## a free-standing (211) film of 5 cation layers cut from antipolar orthorhombic (Pbca) HfO2, indexed on a 10.0 × 5.2 × 5.0 Å cell, at +1.5% biaxial strain, bare
r2SCAN on r2SCAN+rVV10 geometries results
remark: not checked against measurements; it may have no barrier to the lower form; only metastable
surface energy (mean of both faces, relative to the equally strained crystal): 1.45 J/m2
energy relative to the bulk monoclinic (P21/c) phase without strain: 473.9 meV per cation
magnitude of the difference between its faces' vacuum levels: 0.00 eV

## a free-standing (110) film of 10 cation layers cut from zinc blende (F-43m) ZnO, indexed on a 4.5 × 4.5 × 4.5 Å cell, 2×2 cell, with 3 HF taken up on each face per 58 Å² cell
r2SCAN on r2SCAN+rVV10 geometries results
remark: not checked against measurements
surface energy (mean of both faces, relative to the crystal and free HF at 0 K): -0.27 J/m2
energy relative to the bulk wurtzite (P63mc) phase and free HF at 0 K: -32.4 meV per cation
energy of the crystal that it was cut from relative to the bulk wurtzite (P63mc) phase: 17.6 meV per cation
energy change from the bare film (per HF taken up, negative if favorable): -1.737 eV

## 6-cation-layer rutile (P42/mnm) TiO2(100) slab in vacuum, 2×2 cell, with 1 × (3 O replaced by 2 N) on each face per 54 Å² cell
PBEsol on r2SCAN+rVV10 geometries results
remark: not checked against measurements
surface energy (mean of both faces, relative to the crystal and free NH3 and H2O at 0 K): 2.12 J/m2
energy change from the bare film (per 3 O replaced by 2 N, taking up NH3 and giving off H2O, negative if favorable): 4.406 eV
magnitude of the difference between its faces' vacuum levels: 0.05 eV

## 3-cation-layer free-standing (100) slab of α-PbO2-structured SnO2 (Pbcn), indexed on a 4.7 × 5.7 × 5.2 Å cell, bare
PBEsol on r2SCAN+rVV10 geometries results
remark: not checked against measurements
surface energy (mean of both faces): 1.70 J/m2
energy relative to the bulk rutile (P42/mnm) phase: 1100.7 meV per cation
energy of the crystal that it was cut from relative to the bulk rutile (P42/mnm) phase: 42.4 meV per cation
magnitude of the difference between its faces' vacuum levels: 0.00 eV

## isolated slab with 6 metal-atom layers built from bulk P42/nmc Hf0.5Zr0.5O2 in the (001) orientation, indexed on a 3.6 × 3.6 × 5.2 Å cell, Hf and Zr in alternate planes, with 4 H2O taken up on each face per 26 Å² cell
one-shot HSE06 on r2SCAN+rVV10 orbitals and geometries results
remark: the same calculation in r2SCAN+rVV10 missed its lab check; it may have no barrier to the lower form; only metastable
surface energy (mean of both faces, relative to the crystal and free H2O at 0 K): -0.46 J/m2

## a free-standing (110) film of 6 cation layers cut from tetragonal (P42/nmc) ZrO2, indexed on a 3.6 × 3.6 × 5.2 Å cell, with 1 HCl taken up on each face per 26 Å² cell
one-shot HSE06 on r2SCAN+rVV10 orbitals and geometries results
remark: not checked against measurements; it may have no barrier to the lower form; only metastable
surface energy (mean of both faces, relative to the crystal and free HCl at 0 K): 0.81 J/m2
energy relative to the bulk monoclinic (P21/c) phase and free HCl at 0 K: 319.7 meV per cation

## a free-standing (001) film of 10 cation layers cut from rutile (P42/mnm) GeO2, 2×2 cell, with 8 H2O taken up on each face per 78 Å² cell
r2SCAN+rVV10 results
remark: this method missed its lab check
surface energy (mean of both faces, relative to the crystal and free H2O at 0 K): -0.43 J/m2
energy change from the bare film (per H2O taken up, negative if favorable): -1.813 eV